Calculated properties

formula, system, functional, remark, result
zinc-blende SiGe, "H-O pair (H_i–O_i), an ordered alloy, charge +1, atom: Ge with 1 O at 1.94 Å and 3 Si at 2.36 to 2.39 Å, 1.9 Å from the defect", HSE06 ΔSCF on r²SCAN geometries, such values missed their lab check; one k-point can split like atoms by about 0.3 eV; it made Ge-O's shifts about four times too small, ΔE_B(Ge 2p) relative to the perfect crystal 1.10 eV
"few-layer MoS2 (4 layers, stacking order AbA CaC AcA CbC)", "site order: bottom to top, uppercase = anion", DFT (LDA), not checked against measurements, a (constrained to the monolayer lattice constant a_ML) 3.120 angstrom; potential step ΔV (upper minus lower vacuum) 0.0 mV; perpendicular 2D polarization P_⊥ (positive from bottom to top) 0.000 pC/m
gaseous B(NHMe)3, name: tris(methylamino)borane, ωB97M-V//ωB97X-D3(BJ), -, VIE 8.24 eV
a shorted capacitor of tetragonal (P4mm) PbTiO3 (001) between Pt(001) electrodes, "17 cation planes thick, ending in PbO, fcc Pt strained to fit the film, abrupt single-domain model, with La in place of all the outermost cations at its top interface, polarized toward the top interface", RPBE on r²SCAN+rVV10 geometries, "not checked against measurements; carriers spilled into the film in r2SCAN+rVV10, so barriers and fields reflect a pinned band edge, not the interface", n-type Schottky barrier shift at the top interface with respect to the stoichiometric case -1.14 eV
organosilicate glass (SiCOH) with two methyl groups to three Si (modelled as Si27C18O45H54), "one Cl2 molecule, at one cell's bottleneck, centred 1.84 Å from the nearest atom of the undisturbed glass, closest contact Cl to H 2.53 Å", r²SCAN+rVV10, "the glass is a bond-switching model; for the intact gas, which may also react with the glass; a lower path may be missing", length of the jump through the saddle point 1.3 angstrom; maximum net host-atom displacement Δr_max for the jump 1.2 angstrom; ΔE‡ for that one hop from the shallower to the deeper site (coarser settings) 0.01 eV; single-jump E_a from the more stable side (coarser settings) 0.14 eV
(2×1)-reconstructed Si(100) surface with each dimer atom capped by one H, "C atom (in C11H21O2; bonded to 2 C and O) of reacted 2,2,6,6-tetramethyl-3,5-heptanedione (enol) (turned into C11H21O2 (with H from the slab, on Si)), surface coverage 0.42 nm⁻²", r²SCAN ΔSCF on r²SCAN+rVV10 geometries, "its lab check passed, but had no case like this; other products may be lower", carbon 1s ionisation energy referred to the adsorbate-free surface's vacuum level after calibration against a single measured line 290.47 eV
one Li atom on free-standing intact monolayer h-BN under 4% biaxial tension, "adsorption minimum, periodically repeated 72-atom sheet", HSE06+rVV10 on r²SCAN+rVV10 geometries, -, E_HOMO − E_vac (atom side) -3.05 eV; lowest unoccupied molecular orbital (LUMO) energy with respect to the vacuum on the atom's side of the sheet -1.74 eV
H2O adsorbed on bare Ru(0001), "coverage 0.99 per nm², intact", RPBE, the same calculation in r2SCAN+rVV10 missed its lab check, adsorption energy (negative if bound) -0.21 eV
an adatom of Au on free-standing monolayer GaTe, -, rev-vdW-DF2, -, thermodynamically stable charge state with the Fermi level at mid-gap 0.00 e
a free-standing (011) film of 8 cation layers cut from polar orthorhombic (Pca21) ZrO2, "polar axis c, in-plane lattice relaxed, with areas as cut, bare, faces named by its polarization as cut", r²SCAN on r²SCAN+rVV10 geometries, "not checked against measurements; the film left that phase as it relaxed, and what it became depends on the search", slab energy in excess of the bulk crystal divided by the total area of both surfaces 1.015 J m-2; ΔE_tot w.r.t. the bulk P21/c phase 349.6 meV per cation; E_vac(P+ face) − E_vac(P− face) 0.00 eV
the reaction CNH* → NH* + C* on Mo/Si-terminated tetragonal MoSi2(110), -, harmonic transition-state theory on optB88-vdW//rev-vdW-DF2, the same calculation in rev-vdW-DF2 missed its lab check on barriers, "log10 k_fwd (s⁻¹) at 200 °C 1.4; log10 k_fwd (s⁻¹) at 300 °C 3.5; log10 k_fwd (s⁻¹) at 400 °C 5.0; common logarithm of the rate constant of the back reaction in s⁻¹ per site, at 300 °C and unit coverages -6.7"
second transition state in the aqueous cleavage of the Si-H bond of SiH(SiH3)2-H (a cluster model of silicon) by F⁻, "4 further explicit waters, etchant at 1 mol/L, associative path; at this point: Si-H breaks and H transfer", ωB97M-V/SMD//B3LYP-D4, -, Wiberg bond index (WBI) for the Si-H bond to the departing group 0.16; IAO partial charge of the central Si 0.67 e; IAO-derived partial atomic charge on the H being displaced -0.23 e
an O vacancy near the interface of amorphous HfO2 on amorphous In2O3, "1.6 Å into the amorphous In2O3 from interface 2, total charge +1, reaction: H in the O vacancy → the vacancy + H on a nearby anion", hybrid DFT (HSE06), one path at one site in one model; an end point may not be fully relaxed; not checked against measurements, forward barrier height 0.98 eV
silicon dangling bond back-bonded to three silicon atoms near the interface of Si2N2O with Si(001), "1.0 Å into the Si from interface 2, total charge +1, reaction: Si-H + H on an anion → bare Si + H2", r²SCAN + harmonic transition-state theory, one path at one site in one model; the H2 is bound to the site; only H's modes are counted; no tunnelling; the same calculation in HSE06 missed its lab check, "k_f,H/k_f,D at 125 °C 3.6; k_f,H/k_f,D at 400 °C 2.3; reverse H/D kinetic isotope effect at 125 °C 1.8; reverse H/D kinetic isotope effect at 400 °C 1.7"
reaction RhCp(CO)2(g) + 12 H2O(g) → Rh(s) + 7 CO2(g) + 29/2 H2(g), -, ωB97M(2) with measured sublimation enthalpies, the same calculation in ωB97M-V missed its lab check, 298 K reaction enthalpy 3.31 eV
single interstitial Bi atom in a-SiO2, "q = +2 e, Fermi level in mid-gap, arithmetic mean over the global-minimum sites of the cells", DD-PBE0 on r²SCAN geometries, not checked against measurements; a learned potential made the glass, solution energy relative to a free Bi atom 1.17 eV